Computed values

Crystal & System & Theory & Remark & Quadrupole coupling C_Q of ⁶⁷Zn [MHz] & Field-gradient asymmetry η \\
\hline
amorphous InGaZnO4 of low density (5.24 g/cm³) & Zn atom (bonded to 4 O at 1.89 to 2.05 Å) (the higher in coupling of 2 such), defect-free, quenched sample 1 & r²SCAN & such values missed their lab check; a learned potential made the glass & 23.0 & 0.36 \\